First-principles data

| crystal | space group | method | cell volume per atom [A^3/atom] |
|---|---|---|---|
| tetragonal Sc₂Hf₂N | P4/mmm, tetragonal | r2SCAN | 18.5 |
| rhombohedral ScNbFeAl₃ | R3̄m, rhombohedral | r2SCAN | 16.0 |
| trigonal NaLi₁₁Cu₅AuSn₆ | P3m1, trigonal | r2SCAN+rVV10 | 15.8 |
| Zn2Al2Se5 | P21 | r2SCAN | 24.1 |